Calculated properties

Formula & Symmetry & System & Method & Atomic volume [Å^3/atom] \\
\hline
ordered Hf$_{0.5}$Zr$_{1.5}$CN & Cm & +1.5% biaxial strain in the (100) plane & PET-MAD-S 1.6 (machine-learned potential) & 12.7 \\